Formula; Space group; System; Theory; Remark; Electron band mass [m_e]; lab value
tetragonal KLaSn2O6; P4/mmm, no. 123; +1.2% uniaxial strain along [100]; SCAN; -; 0.23; -
hexagonal RbKAgSb; P-6m2, no. 187; -; TASK; -; 0.08; -
monoclinic KCaSbBr2Cl4; C2, no. 5; -; r2SCAN+rVV10; -; 0.96; -
triclinic C4H5BrClN3; P-1, no. 2; at 1 GPa; HISS; doubtful; 3.20; -
tetragonal RbMgAuTe2; I-4m2, no. 119; -; DFT-r2SCAN; -; 0.16; -
rhombohedral RbCN; R3m, no. 160; on the lattice of KCN; DFT (LDA); -; 0.78; -
wurtzite BP; P63mc; -; DFT-r2SCAN; -; 0.34; BP (zincblende, F-43m): electron mass = 0.67 m_e (300 K)
hexagonal CdSe; -; -; DFT-PBEsol; -; 0.05; electron mass = 0.13 m_e (mean value)
rhombohedral NbSeSH; R3m, no. 160; -3% uniaxial strain along [11-20]; DFT-r2SCAN; doubtful; 0.66; -
trigonal ordered Ga0.875Al0.125S; P3m1, no. 156; +2% biaxial strain in the (0001) plane; r2SCAN+D3(BJ); -; 0.61; -
tetragonal AgCuMgSiS4; I-4, no. 82; -; DFT-r2SCAN; -; 0.26; -
monoclinic C2H9N4O4Sb; Cc, no. 9; -; HSE06+D3; -; 1.72; -
monoclinic SrZn2F6; C2/m, no. 12; -; DFT-PBEsol; -; 0.54; -
monoclinic C6H10S2; P21/c, no. 14; +1.5% biaxial strain in the (001) plane; rVV10; doubtful; 0.84; -
Ga3Se2S; P3m1; -0.75% biaxial strain in the (0001) plane; rev-vdW-DF2; -; 0.15; -
RuSbP; Pmn21; -; DFT-r2SCAN; doubtful: the gap is so narrow that the bands may be inverted; 0.72; -